[r²SCAN] FrRuCl4F2 (P-1) (remark: not the ground state): V/N = 26 Å³/atom
[GGA-PBEsol] ordered InAs0.4Sb0.6 (No. 44), -1.5% biaxial strain in the (001) plane: V/N = 31 Å³/atom
[vdW-DF3-opt2] MgZn4SSe4 (I-4m2), +1% uniaxial strain along [001]: V/N = 23 Å³/atom
[WC] WZnAl2 (I-4m2): V/N = 14 Å³/atom